formula; space group; case; functional; result
dehydroxylated pyrophyllite (Al2Si4O11); #2; N(O), Wyckoff position 2i (0.4, 0.18, 0.63); r2SCAN+rVV10 with HSE06 band edges; "number of unpaired electrons per defect of charge 0 1; number of unpaired electrons per defect of charge -1 0.00"
WSc6O12; #148; V(Sc); r2SCAN with HSE06 band edges; "number of unpaired electrons per defect of charge +3 2; number of unpaired electrons per defect of charge +2 1; number of unpaired electrons per defect of charge +1 0.00; number of unpaired electrons per defect of charge 0 1; number of unpaired electrons per defect of charge -1 0.00; number of unpaired electrons per defect of charge -3 0.00"